Relaxed structures from a DFT study of a Ga vacancy near the interface of SiO2 on the polar faces of Al0.25Ga0.75N

They can include metastable forms and reference structures, such as a clean host or a free molecule. Learned potentials proposed many of the starting structures, and made any amorphous part.

A periodic cell (Al40Ga117H12N150O146Si66, charge +2, net moment 1 μB), relaxed in HSE06:
531
Lattice="11.0371 11.4701 0 -11.9201 11.4701 0 0.8757 -0.6175 24.9292" pbc="T T T"
N -2.963 7.171 0.461
N -9.149 8.823 0.47
N 2.313 8.832 0.456
N -3.423 18.635 0.531
N -6.834 11.053 0.61
N 4.633 11.06 0.605
N -2.057 4.146 0.683
N 3.31 5.704 0.731
N 0.182 6.435 0.717
N -6.039 7.918 0.703
N 5.427 7.927 0.707
N -2.501 15.62 0.718
N 2.869 17.176 0.738
N -0.264 17.908 0.729
N -5.666 16.349 0.774
N 5.812 16.353 0.752
N -1.09 1.122 0.94
N 1.052 3.378 0.854
N -0.706 9.558 0.857
N -3.677 10.31 0.863
N 7.792 10.321 0.884
N -10.014 11.873 0.875
N 1.455 11.882 0.889
N -4.676 13.364 0.905
N 6.796 13.366 0.879
N 0.606 14.857 0.878
N -1.148 21.016 0.862
N -1.536 12.6 0.961
N -7.766 14.146 0.967
N 3.706 14.156 0.967
Ga -3.432 5.399 1.232
Ga -1.166 7.704 1.225
Ga -7.365 9.287 1.232
Ga 4.105 9.296 1.226
Ga -0.306 4.684 1.336
Ga 1.941 7.025 1.271
Ga -4.24 8.495 1.302
Ga 7.226 8.507 1.328
Al -10.405 10.05 1.281
Al 1.07 10.059 1.286
Ga -8.158 12.302 1.327
Ga 3.319 12.312 1.329
Ga -3.878 16.864 1.28
Ga 1.497 18.493 1.287
Ga -1.613 19.169 1.258
Ga -2.45 2.382 1.406
Ga 2.806 3.958 1.425
Al 5.033 6.164 1.387
Al -1.973 10.847 1.448
Al 9.505 10.843 1.446
Ga -5.109 11.543 1.371
Ga 6.36 11.55 1.368
Ga -2.891 13.859 1.44
Ga 2.362 15.434 1.442
Ga -0.748 16.164 1.365
Al 4.593 17.63 1.387
Al 0.612 1.638 1.459
Al 0.166 13.12 1.481
Ga -5.997 14.628 1.524
Ga 5.482 14.631 1.506
N -3.424 5.436 3.229
N -1.183 7.71 3.212
N -7.352 9.209 3.234
N 4.128 9.216 3.23
N 1.124 9.972 3.21
N -1.627 19.171 3.238
N 0.681 21.433 3.208
N 0.647 1.624 3.324
N -0.29 4.675 3.283
N 5.027 6.205 3.29
N 1.995 7.001 3.259
N -4.297 8.468 3.256
N 7.179 8.467 3.278
N -2.009 10.785 3.324
N 9.467 10.775 3.321
N -5.126 11.543 3.331
N 6.351 11.545 3.317
N -8.177 12.305 3.299
N 3.305 12.316 3.301
N 0.203 13.106 3.347
N -0.733 16.149 3.314
N -3.864 16.903 3.271
N 4.582 17.675 3.291
N 1.547 18.467 3.277
N 2.825 3.983 3.361
N -2.927 13.864 3.392
N 8.55 13.86 3.35
N -5.993 14.659 3.443
N 5.485 14.662 3.419
N 2.383 15.456 3.379
Ga 1.047 3.418 3.935
Ga -2.07 4.194 3.91
Al 3.282 5.734 3.905
Ga 0.188 6.465 3.859
Ga -2.942 7.202 3.877
Al -6.034 7.973 3.868
Al 5.443 7.976 3.871
Al 2.408 8.745 3.879
Ga -0.672 9.488 3.86
Ga -3.789 10.253 3.905
Ga 7.682 10.259 3.918
Ga -6.894 10.998 3.921
Ga 4.593 11.008 3.923
Ga -9.956 11.774 3.878
Ga 1.532 11.788 3.878
Ga -1.572 12.579 3.945
Ga 9.901 12.576 3.922
Ga -7.791 14.106 3.941
Al -5.58 16.436 3.93
Al 5.9 16.431 3.911
Al 2.837 17.206 3.921
Ga -0.257 17.938 3.902
Ga -3.387 18.677 3.914
Al 1.961 20.211 3.892
Ga -1.116 20.952 3.871
Ga -4.692 13.328 3.988
Ga 6.787 13.329 3.966
Ga 3.699 14.116 3.954
Ga 0.608 14.9 3.966
Ga -2.505 15.673 3.951
N 3.258 5.735 5.811
N 0.214 6.431 5.838
N -2.926 7.221 5.834
N -6.034 8.008 5.789
N 5.441 8.006 5.786
N 2.433 8.721 5.809
N -0.677 9.501 5.821
N -9.966 11.779 5.828
N 1.524 11.798 5.828
N -5.569 16.431 5.832
N 5.909 16.423 5.809
N 2.809 17.208 5.83
N 1.987 20.184 5.823
N -1.123 20.951 5.823
N 1.011 3.419 5.867
N -2.019 4.193 5.86
N -3.814 10.282 5.871
N 7.647 10.283 5.879
N -6.87 10.978 5.891
N 4.622 10.991 5.89
N -1.572 12.565 5.896
N 9.895 12.556 5.858
N 6.77 13.289 5.902
N -7.803 14.095 5.883
N 3.691 14.107 5.899
N 0.574 14.9 5.903
N -2.451 15.669 5.91
N -0.232 17.898 5.886
N -3.373 18.686 5.875
N -4.711 13.288 5.953
Ga 2.788 3.941 6.44
Al -0.277 4.673 6.427
Al 1.955 6.964 6.405
Ga -1.146 7.717 6.426
Al 4.172 9.237 6.444
Ga 1.096 10.018 6.436
Ga 9.457 10.755 6.445
Al -5.14 11.498 6.44
Ga 8.562 13.843 6.439
Al 1.509 18.438 6.444
Ga 0.631 1.596 6.457
Ga -3.376 5.44 6.496
Ga 5.03 6.235 6.498
Ga -4.264 8.48 6.468
Ga 7.202 8.485 6.5
Al -7.321 9.224 6.464
Ga -2.017 10.763 6.457
Al 6.351 11.535 6.476
Ga -8.213 12.285 6.48
Ga 3.287 12.295 6.476
Ga 0.216 13.079 6.478
Ga -2.898 13.859 6.455
Ga 5.48 14.637 6.477
Ga -6.041 14.658 6.452
Ga 2.359 15.414 6.473
Al -0.708 16.149 6.496
Ga -3.817 16.912 6.546
Ga 4.592 17.688 6.483
Ga -1.594 19.189 6.485
Ga 0.635 21.468 6.463
N -0.28 4.642 8.312
N 1.964 6.942 8.313
N -5.129 11.494 8.346
N 0.658 1.549 8.399
N 2.815 3.902 8.378
N -1.164 7.742 8.375
N -4.278 8.462 8.448
N -7.268 9.186 8.394
N 4.217 9.208 8.36
N 1.118 10.079 8.404
N 9.466 10.732 8.383
N -2.005 10.757 8.435
N 6.351 11.549 8.375
N -8.239 12.33 8.436
N 3.263 12.335 8.434
N 0.249 13.029 8.432
N -2.931 13.828 8.414
N 8.555 13.828 8.36
N -6.071 14.674 8.432
N 5.45 14.674 8.435
N 2.386 15.372 8.418
N -0.712 16.1 8.399
N 1.516 18.418 8.357
N -1.62 19.199 8.438
N 0.646 21.514 8.429
N -3.421 5.425 8.454
N 5.086 6.217 8.502
N 7.167 8.445 8.47
N -3.861 16.863 8.518
N 4.649 17.676 8.477
Ga -4.742 13.316 8.727
Ga 0.154 6.429 8.892
Ga 2.426 8.738 8.897
Al -7.829 14.119 8.938
Al 3.704 14.126 8.932
Ga 1.036 3.359 9.005
Ga -2.045 4.135 8.982
Ga 3.298 5.656 9.014
Ga -0.626 9.487 9.011
Ga -3.795 10.249 8.98
Ga 7.689 10.251 8.994
Ga -6.892 11.024 9.05
Ga 4.597 11.02 9.011
Al -9.977 11.792 9.039
Ga 9.88 12.54 8.958
Ga -1.556 12.581 8.961
Ga 6.789 13.352 9.002
Ga 2.859 17.142 9.039
Ga -0.285 17.913 8.977
Ga 1.958 20.211 8.975
Ga -2.911 7.204 9.079
Al -5.979 7.95 9.073
Al 5.457 7.983 9.142
Al 1.561 11.816 9.052
Ga 0.627 14.827 9.09
Ga -2.477 15.603 9.082
Al -5.59 16.39 9.141
Al 5.905 16.39 9.116
Ga -3.383 18.675 9.13
Ga -1.122 20.975 9.099
N 0.193 6.455 10.813
N 2.416 8.653 10.834
N -5.12 13.299 10.757
N -7.964 14.155 10.788
N 3.676 14.172 10.768
N -2.043 4.082 10.894
O -3.554 10.144 10.901
N 7.72 10.253 10.913
N -1.497 12.569 10.888
N 9.845 12.559 10.863
N -0.225 17.949 10.908
N 0.951 3.291 10.953
N 3.222 5.688 11.005
N -2.871 7.207 11.027
N -0.541 9.515 11.013
N -7.006 10.982 10.964
N 4.574 10.996 11
N -10.005 11.815 10.96
N 1.626 11.812 11.018
N 6.825 13.359 10.954
N -2.417 15.531 11.017
N 2.806 17.178 11.025
N 1.991 20.146 10.966
Al 1.907 6.928 11.129
N -5.97 8.023 11.054
N 5.379 8.057 11.142
N 0.582 14.712 11.071
N -5.613 16.363 11.121
N 5.897 16.377 11.091
N -3.375 18.652 11.077
N -1.088 21.006 11.082
Al -7.327 9.271 11.312
Ga -1.868 10.789 11.314
Ga -8.186 12.346 11.341
Al 1.493 18.418 11.266
Al 0.53 1.516 11.529
Ga -0.294 4.658 11.472
Ga 9.454 10.802 11.533
Ga 6.392 11.551 11.496
Ga 3.433 12.447 11.508
Al 8.585 13.818 11.527
Ga -3.297 5.37 11.624
Al 3.991 9.313 11.63
Ga 1.263 10.005 11.591
N -4.298 13.41 11.565
Ga 5.408 14.524 11.559
Ga -0.631 16.163 11.574
Ga 2.646 3.881 11.652
Ga -1.069 7.692 11.687
Ga -4.162 8.481 11.685
Ga 7.253 8.52 11.7
Al 0.223 12.89 11.658
Ga -6.444 14.749 11.727
Ga 2.368 15.335 11.66
Ga -3.741 16.835 11.723
Ga 0.71 21.506 11.72
Ga 4.965 6.244 11.802
Al -2.483 13.852 11.809
Ga 4.573 17.662 11.783
Ga -1.571 19.194 11.765
O 4.605 13.447 13.029
O 2.718 9.711 13.087
O -6.734 13.593 13.095
O 0.224 1.015 13.166
H 2.794 3.805 13.175
O -0.091 5.185 13.197
H -0.833 7.893 13.194
O -0.216 12.007 13.183
O 8.858 13.645 13.227
H 2.441 15.262 13.184
O -2.781 5.226 13.349
O 6.507 11.414 13.27
O -0.538 16.608 13.318
H -1.424 19.266 13.29
O -9.677 9.849 13.423
O -2.419 13.323 13.428
O -3.23 16.628 13.438
O -3.795 8.798 13.462
O 7.54 8.938 13.462
O 4.987 6.019 13.625
O 4.545 17.687 13.614
O 9.088 11.076 13.721
Si 9.847 12.596 13.932
Si 7.513 10.438 14.031
Si -1.381 5.27 14.129
Si -1.488 12.263 14.193
Si -1.839 16.678 14.252
O -2.363 10.841 14.406
O 2.712 19.285 14.465
Si 4.741 13.793 14.627
O 3.353 7.723 14.653
Si 3.06 9.297 14.672
Si -8.813 9.356 14.675
Si -3.527 9.73 14.708
O -7.43 10.24 14.701
Si -6.671 13.825 14.697
O 5.873 14.987 14.682
O 4.404 10.13 14.895
O -5.531 14.973 14.884
Si 3.608 17.991 14.893
Si 4.167 6.353 14.979
O -1.441 6.67 15.026
O -1.248 4.135 15.249
O 3.004 5.24 15.233
O -8.154 14.199 15.215
O 3.293 14.261 15.17
O -1.754 15.396 15.228
O 2.546 16.789 15.165
O -1.834 17.992 15.23
O -4.866 10.276 15.377
O -6.216 12.473 15.441
O -0.877 1.536 15.462
O 6.932 10.529 15.55
O 5.198 12.563 15.555
O -1.02 12.869 15.607
O 1.176 3.247 15.708
O -3.841 5.784 15.725
Si -6.346 10.894 15.709
O 0.741 14.804 15.676
Si 2.704 3.771 15.849
O 1.93 9.566 15.796
Si 5.394 10.987 15.845
Si 2.262 15.33 15.809
Si 6.593 15.707 15.947
Si -0.399 3.002 15.998
Si -2.647 6.839 16.038
O -2.855 8.665 16.024
O -4.171 17.128 15.967
O -9.565 9.468 16.085
Si -0.785 14.431 16.053
Si -4.781 15.616 16.164
O -6.574 6.782 16.295
Si -2.968 18.2 16.348
O 5.055 6.555 16.355
O 8.651 8.33 16.556
O -0.488 9.744 16.579
O 7.649 14.682 16.601
O -1.021 21.197 16.734
O -3.743 14.547 16.773
O 5.414 15.939 17.027
Si 1.031 9.434 17.142
Si -1.948 9.618 17.227
O -6.805 10.586 17.22
O 4.903 10.633 17.335
O -5.955 15.767 17.271
Si 0.462 20.873 17.329
O 2.982 3.844 17.412
Si 9.438 9.487 17.403
O 2.5 15.42 17.378
O -0.909 3.109 17.542
O -2.879 10.911 17.454
O -2.239 6.656 17.569
O 8.584 10.853 17.637
O -1.264 14.56 17.61
Si 5.02 17.403 17.597
Si 5.584 5.8 17.73
O -2.463 17.731 17.811
O 1.063 7.974 17.877
Si -2.488 3.114 17.957
O 0.507 19.407 18.046
Si -2.822 14.512 18.109
O 1.469 10.574 18.215
O -4.684 6.484 18.386
O -10.114 10.546 18.396
O 6.903 6.34 18.551
O -1.712 9.017 18.692
O 3.884 17.21 18.712
O -2.908 4.428 18.827
Si 3.116 4.651 18.781
O 4.362 5.691 18.769
Si -3.161 6.025 18.773
Si -6.65 11.037 18.778
Si -3.521 11.594 18.841
O 8.242 13.234 18.772
Si 2.649 16.156 18.783
O 9.807 9.04 18.918
Si 4.913 11.059 18.895
O -5.091 11.409 18.906
Si 7.991 11.646 18.946
O -3.08 13.126 18.88
O 1.797 5.574 18.975
Si -3.505 17.313 18.979
O -7.49 12.399 19.055
O 4.038 12.416 19.081
O -3.315 15.701 19.1
O 1.341 17.044 19.117
Si 1.354 7.102 19.25
O 6.438 11.414 19.206
Si 0.889 18.575 19.395
O -7.059 9.774 19.73
Si 1.22 11.133 19.736
O 3.373 3.464 19.83
O 4.378 9.791 19.771
O 2.96 14.934 19.781
Si -10.248 11.135 19.906
O 2.566 7.848 19.995
O -0.349 10.922 20.042
O 1.657 12.671 19.957
O 2.09 1.218 20.052
Si -1.597 9.909 20.073
O -2.913 10.819 20.123
Si -8.339 13.353 20.084
Si 3.142 13.358 20.066
O 2.136 19.349 20.061
O -2.647 6.649 20.155
O 0.026 6.952 20.184
Si 9.898 9.953 20.262
O 8.696 11.02 20.265
O -3.053 18.015 20.348
O 11.205 10.88 20.391
O -0.383 18.452 20.4
Si 3.22 9.142 20.71
Si -8.188 9.157 20.74
O 2.056 10.267 20.808
O -9.272 10.341 20.915
Si -1.358 7.19 20.978
Si -1.799 18.677 21.128
O -1.494 8.792 21.206
O -2.037 20.263 21.373
O -7.51 13.368 21.465
O 3.898 13.368 21.487
O -6.083 11.222 22.096
O 5.348 11.224 22.104
O -7.784 8.679 22.247
O 3.616 8.677 22.217
O -1.448 6.487 22.454
Si -6.644 12.633 22.589
Si 4.799 12.639 22.593
O -1.835 17.98 22.616
O 5.377 4.206 23.24
O -5.306 8.641 23.199
O 6.116 8.639 23.183
O 4.939 15.698 23.227
O -0.019 4.336 23.282
O 1.571 7.312 23.259
O -0.437 15.771 23.312
O 1.182 18.765 23.255
O -1.225 1.924 23.376
O -2.688 4.095 23.39
O 2.775 4.688 23.357
O 7.387 6.245 23.428
O -4.075 6.265 23.398
O -5.467 13.417 23.387
O -1.702 13.4 23.408
O 5.988 13.422 23.372
O -3.121 15.595 23.427
O 2.335 16.153 23.371
O 1.567 0.845 23.517
Ga -5.435 10.381 23.545
Ga 6.026 10.38 23.537
O 1.115 12.347 23.535
O 4.67 6.617 23.561
Si -2.519 6.753 23.648
O -2.712 8.342 23.559
Si 2.716 8.379 23.556
O -3.691 10.913 23.603
O 7.772 10.899 23.6
O 4.233 18.096 23.57
Si 2.321 19.832 23.562
Ga 1.224 5.569 23.691
O 8.681 8.317 23.651
O -9.426 9.837 23.71
O 2.03 9.864 23.702
O 10.34 10.327 23.672
O -1.12 10.355 23.651
O -7.774 12.123 23.716
O 3.687 12.139 23.739
Ga -4.886 15.192 23.745
Ga 6.588 15.185 23.729
Ga 0.78 17.039 23.7
Si -2.982 18.203 23.731
Si -1.251 3.465 23.795
Si -1.694 14.942 23.827
Ga -0.18 0.574 23.886
Si 4.222 5.074 23.858
Si -5.321 7.234 23.859
Si 6.146 7.239 23.859
Ga -0.629 12.072 23.909
Si 3.78 16.549 23.865
Si 8.865 9.846 24.046
Si -2.591 9.858 24.023
Si -9.171 11.397 24.043
Si 2.289 11.418 24.06
H 1.959 2.736 24.76
H 0.115 9.047 24.767
H -3.832 12.72 24.81
H 7.631 12.712 24.785
H 1.508 14.221 24.784
H -0.329 20.491 24.772
H -6.783 13.56 24.884
H 4.672 13.572 24.883
